Computed values

[DFT-PBEsol] BiGaF6 (space group R-3, rhombohedral): computed smallest direct gap = 4.986 eV
[DFT-PBEsol] Rb4HgSb2 (space group R-3m, rhombohedral): electron band mass = 0.24 m_e